Computed values

C₁₂H₁₄FeN₂O₂S₂ [P-1, No. 2] by HSE → computed band gap 3.21 eV
Co2 Sc5 Zn1 [I4/mcm, No. 140] by r²SCAN → magnetic moment 0.00 μB/atom
CuAg9 [Pmmm] by r²SCAN → permittivity at 633 nm (ε1) -16, permittivity at 633 nm (ε2) 1.4
Ti2CoRhSb2 [Pm] by r²SCAN → electron mass (at 2° from a) 1.7 m_e, electron mass (along b) 2.2 m_e, electron mass (at 2° from the normal to the ab plane) 8.3 m_e
Hf3 Sn1 [P6₃/mmc, No. 194] by r²SCAN → states at the Fermi level per eV per atom of its element (Hf 5d) 0.79, states at the Fermi level per eV per atom of its element (Sn 5s) 0.008, states at the Fermi level per eV per atom of its element (Sn 5p) 0.18
N2 Sc4 Te3 [Pnma, No. 62] by r²SCAN → electrons per atom (filled shells, Te 5p) 4.8, band centre from the valence band top (filled shells, Te 5p) -2.22 eV
Nb1 Pd6 Pt2 [C2/m, No. 12] by r²SCAN → permittivity at 633 nm (ε1) -7.1, permittivity at 633 nm (ε2) 31
Au4 La3 Si2 [C2/m, No. 12] by r²SCAN → absorption of a small sphere in water (400 to 700 nm) 22 μm²/μm³, absorption of a small sphere in water (700 to 1350 nm) 5.3 μm²/μm³